First-principles data

Task: estimate the PBEsol result for Ba₂Ca₂Bi₂S in Fmmm, no. 69.
Answer: atomic volume 35.3 Å^3/atom

Q: What does r²SCAN give for CaMg₃ in P6₃/mmc, no. 194?
A: The atomic volume is 26.9 Å^3/atom.

Q: What does HSE06 give for Sc4Cu3AgO8 in R-3m?
A: The atomic volume is 13.1 Å^3/atom.

Q: What does r²SCAN+D3(BJ) give for CaPS₃ in C2/m, no. 12?
A: The atomic volume is 24.0 Å^3/atom.